monoclinic CuGdS2 (P21/c) by r²SCAN → shear modulus 44 GPa, Young's modulus 113 GPa